Calculated properties

Task: estimate the B2GP-PLYP-D3(BJ)//ωB97X-D3(BJ) result for the gas-phase dissociative ionization e⁻ + GaCl2(Me-amd) → GaCl(Me-amd) + Cl⁺ + 2 e⁻ (Me-amd: N,N'-dimethylacetamidinato) (remark: not checked against measurements).
Answer: thermochemical threshold energy at 0 K 17.41 eV

Q: What does PBE0-D3(BJ)//ωB97X-D3(BJ) give for the gas-phase ion-pair formation e⁻ + GaEtCl → GaEt⁺ + Cl⁻ + e⁻ (remark: not checked against measurements)?
A: The thermochemical threshold energy at 0 K is 6.86 eV.

Task: estimate the ωB97M-V//ωB97X-D3(BJ) result for the gas-phase dissociative electron attachment e⁻ + ZrF4(CO) → ZrF4⁻ + CO (remark: not checked against measurements).
Answer: thermochemical threshold energy at 0 K -0.28 eV

Q: What does PBE0-D3(BJ)//ωB97X-D3(BJ) give for the gas-phase dissociative ionization e⁻ + MoOCl(NEtMe) → MoO(NEtMe)⁺ + Cl + 2 e⁻ (remark: not checked against measurements; a ground state's spin is unsure)?
A: The thermochemical threshold energy at 0 K is 11.52 eV.

Q: What does B2GP-PLYP-D3(BJ)//ωB97X-D3(BJ) give for the gas-phase dissociative ionization e⁻ + Te(SH)2 → Te(SH)⁺ + SH + 2 e⁻ (remark: not checked against measurements; a ground state's spin is unsure)?
A: The thermochemical threshold energy at 0 K is 10.60 eV.

Task: estimate the r2SCAN-D4//ωB97X-D3(BJ) result for the gas-phase dissociative electron attachment e⁻ + InCl3(NHMe2) → InCl3⁻ + HNMe2 (remark: not checked against measurements).
Answer: thermochemical threshold energy at 0 K -1.03 eV

Q: What does ωB97M-V//ωB97X-D3(BJ) give for the gas-phase dissociative electron attachment e⁻ + Ta(NEtMe)3 → Ta(NEtMe)2⁻ + NEtMe (remark: not checked against measurements; a ground state's spin is unsure)?
A: The thermochemical threshold energy at 0 K is 3.54 eV.

Q: What does PBE0-D3(BJ)//ωB97X-D3(BJ) give for the gas-phase dissociative electron attachment e⁻ + ZrEt → Zr⁻ + C2H5 (remark: not checked against measurements; a ground state's spin is unsure; an atom's spin-orbit lowering may be too small)?
A: The thermochemical threshold energy at 0 K is 1.87 eV.

Task: estimate the PBE0-D3(BJ)//ωB97X-D3(BJ) result for the reaction AsO2Cl(g) + e⁻ → AsO2(g) + Cl⁻(g) (remark: not checked against measurements).
Answer: thermochemical threshold energy at 0 K -0.91 eV

Q: What does CCSD(T)//ωB97X-D3(BJ) give for the gas-phase EI fragmentation SiFBrI + e⁻ → [SiFBr]⁺ + I + 2e⁻ (remark: not checked against measurements)?
A: The thermochemical threshold energy at 0 K is 11.10 eV.

Q: What does PBE0-D3(BJ)//ωB97X-D3(BJ) give for the gas-phase ion-pair formation e⁻ + C2H5F → CH3CHF⁺ + H⁻ + e⁻ (parent molecule: fluoroethane) (remark: not checked against measurements)?
A: The thermochemical threshold energy at 0 K is 11.34 eV.

Task: estimate the B2GP-PLYP-D3(BJ)//ωB97X-D3(BJ) result for the gas-phase dissociative ionization e⁻ + BCl(NMe3) → BCl⁺ + NMe3 + 2 e⁻ (remark: not checked against measurements).
Answer: thermochemical threshold energy at 0 K 10.29 eV

Task: estimate the PBE0-D3(BJ)//ωB97X-D3(BJ) result for the gas-phase dissociative ionization e⁻ + WOCl4(OH2) → WOCl4 + H2O⁺ + 2 e⁻ (remark: not checked against measurements).
Answer: thermochemical threshold energy at 0 K 12.97 eV

Task: estimate the CCSD(T)//ωB97X-D3(BJ) result for the electron-induced ion-pair dissociation of gaseous Sc(SiH3)3 into SiH3⁻ and rearranged Sc(SiH3)2⁺ (remark: not checked against measurements).
Answer: thermochemical threshold energy at 0 K 7.43 eV

Task: estimate the CCSD(T)//ωB97X-D3(BJ) result for the gas-phase ion-pair formation e⁻ + Zr(NH2)2(NMe2) → Zr(NH2)2⁺ + NMe2⁻ + e⁻ (remark: not checked against measurements).
Answer: thermochemical threshold energy at 0 K 9.65 eV

Q: What does r2SCAN-D4//ωB97X-D3(BJ) give for the gas-phase DEA channel SiF4(NH3) + e⁻ → SiF4⁻ + NH3 (remark: not checked against measurements)?
A: The thermochemical threshold energy at 0 K is 0.56 eV.